First-principles data

r2SCAN run on Rb4OBr2 (I4/mmm), (100) surface, 10.8 Å thick layer finished: ionization potential (IP) = 2.3 eV
PBEsol run on Pb3Sn2Se2Te3 (C2/m), (100) surface, 6.4 Å film finished: ionization potential (IP) = 4.4 eV
EV93 run on ordered PdSe0.5S1.5 (Pc), sheet, 1L finished: ionization potential (IP) = 4.9 eV
LDA run on Sn3O4 (P21/c), sheet, 1L finished: ionization potential (IP) = 5.5 eV
AM05 run on Ga4P3Sb (Cm), (010) surface, 5.9 Å film finished: ionization potential (IP) = 5.0 eV
PBEsol run on Y2Cu2O5 (C2/m), (010) surface, 3.9 Å thick layer finished: ionization potential (IP) = 4.8 eV
HSE06 run on AgAlO2, (100) film, ~11 Å thick, outermost Ag replaced by Na finished: ionization potential (IP) = 5.8 eV
r²SCAN+D3(BJ) run on Sr2AgO2Br (R-3m), (11-20) surface, 4.0 Å film finished: ionization potential (IP) = 4.1 eV